Computed values

- orthorhombic tantalum(V) nitride, K replacing Ta, Wyckoff position 8f, coordinated by 6 N at 2.09 Å on average: DD-RSH-CAM shortest K–N bond length, q = -2 2.40 angstrom, off-center displacement of K (charge state -2) 0.75 angstrom, shortest K–N bond length, q = -4 2.25 angstrom, off-center displacement of K (charge state -4) 0.26 angstrom